DFT results

LaSnAlTiO6 (F-43m, No. 216) (under uniaxial strain of -2.4% in the [001] direction) was studied in PET-OMAD-S (machine-learned potential), where its volume per atom equals 11.2 Å^3/atom.